DFT results

Crystal & Symmetry & Case & Functional & Remark & Result \\
\hline
HfSiO4 & I41/amd & Ru substituting for Hf, 1 in 8 & r2SCAN & - & total spin magnetic moment of the cell 4 μ_B; maximum atom-resolved spin moment 2.615 μ_B \\
V$_6$PdSb & Pm$\bar{3}$, no. 200 & Pt on the Pd site, 1/4 substitution & r2SCAN & doubtful & total spin magnetic moment of the cell 11.77 μ_B \\
BaMnAs2O8 & C2/m & neutral H interstitial, 36-atom cell & r2SCAN+rVV10 & not the ground state & total spin magnetic moment of the cell 10 μ_B; maximum atom-resolved spin moment 3.365 μ_B \\
NpSeO$_5$ & - & N on the O site (site 3 of 3) in a sheet, N doping level: 10% & PBEsol & - & total spin magnetic moment of the cell 1 μ_B; maximum atom-resolved spin moment 0.606 μ_B \\
La$_3$CoGaS$_7$ & P6$_3$, no. 173 & neutral S vacancy defect (site 3 of 3), 24 atoms/cell & r2SCAN+rVV10 & - & total spin magnetic moment of the cell 6 μ_B; maximum atom-resolved spin moment 2.497 μ_B \\
AuTlS2 & P4/mbm & Co substituting for Au, 1 in 8 & BLYP & - & total spin magnetic moment of the cell 1.926 μ_B; maximum atom-resolved spin moment 1.422 μ_B \\
CaSO$_4$ & I4$_1$/a, no. 88 & In on the Ca site, 1/8 substitution & r2SCAN+D3(BJ) & - & total spin magnetic moment of the cell 1 μ_B; maximum atom-resolved spin moment 0.412 μ_B \\
Pb$_8$S$_3$SeTe$_4$ & R$\bar{3}$m, no. 166 & neutral Te vacancy defect (site 2 of 2), 32 atoms/cell & HLE16 & - & total spin magnetic moment of the cell 0.000 μ_B; maximum atom-resolved spin moment 0.000 μ_B \\